Q: What does RPBE//r2SCAN+rVV10 give for the etch step HBr(g) → Br (on 1 Al) + H (on 3 Al) (HBr breaking its H-Br bond) on clean Al(111) (periodic surface cell, 1.10 nm² in area) (remark: not checked against measurements)?
A: The reactant adsorption energy before reaction (negative means binding) is 0.00 eV and the energy of the product relative to the separated reactants is -0.74 eV.

Q: What does ωB97M-V//r2SCAN+rVV10 give for the reaction O-H* + SiMe3Cl → O-SiMe2Cl* + CH4 (first ligand exchange) on α-cristobalite SiO2(101) with 4.9 single Si-OH groups per nm² (slab model with a 1.63 nm² lateral cell) (remark: not checked against measurements)?
A: The reactant adsorption energy (negative if bound) is -0.55 eV and the reaction energy ΔE, separated reactants → separated products, at the most favorable site found is -1.64 eV.

Task: estimate the r2SCAN+rVV10 result for the reaction OH* + aniline → NHPh* + H2O (surface group's replacement) on hydroxylated α-Al2O3(0001), with 15.3 bridging OH per nm² (1.37 nm² cell) (remark: not checked against measurements).
Answer: reactant adsorption energy (negative if bound) -0.72 eV and reaction energy ΔE, separated reactants → separated products, at the most favorable site found 0.76 eV

Task: estimate the RPBE//r2SCAN+rVV10 result for the ligand transfer F* + Al(CH3)3 → CH3* + AlF(CH3)2, which hands CH3 to the added Al atom (originally bonded to 5 F) on α-AlF3(01-12) with one added AlF3 unit (1.92 nm² cell) (remark: not checked against measurements).
Answer: reactant adsorption energy before reaction (negative means binding) -0.58 eV, E_rxn, isolated reactants to isolated products -0.36 eV, ΔE from separated reactants to adsorbed products, prior to desorption -1.32 eV and desorption energy of the product molecule 0.96 eV